With transition-state theory on rev-vdW-DF2//r²SCAN+rVV10, we obtain for the etch step (*N)2(*NH)Si(CF3) + HF(g) → (*N)2(*NH)SiF + CHF3(g) (HF replacing CF3) on (0001) surface of β-Si3N4 terminated by NH2 (6.0 nm⁻²) and NH (6.0 nm⁻²) (1.50 nm² cell) (remark: r2SCAN+rVV10 missed its lab check on barriers; a higher saddle may lie on the way; a lower path may exist) a log10 of the rate of crossing the barrier in s⁻¹ (from the gas at 1 Torr, per free site, 250 °C) of -12.9, a log10 of the rate of crossing the barrier in s⁻¹ (from the gas at 1 Torr, per free site, 600 °C) of -6.0, a log10 of the rate constant of crossing the barrier in s⁻¹ (from the adsorbed state, 25 °C) of -26.8, a log10 of the rate constant of crossing the barrier in s⁻¹ (from the adsorbed state, 250 °C) of -9.1 and a log10 of the rate constant of crossing the barrier in s⁻¹ (from the adsorbed state, 600 °C) of 0.3.
Calculations on a Si_Ga-Zn_Ga pair in zinc-blende gallium(III) phosphide (in its lowest form at each charge) with DD-r²SCAN (remark: not checked against measurements) yield a lowest principal value of the elastic dipole (positive if it expands the crystal) (charge 0) of -2.7 eV, a middle principal value of the elastic dipole (positive if it expands the crystal) (charge 0) of -2.5 eV and a highest principal value of the elastic dipole (positive if it expands the crystal) (charge 0) of -2.5 eV.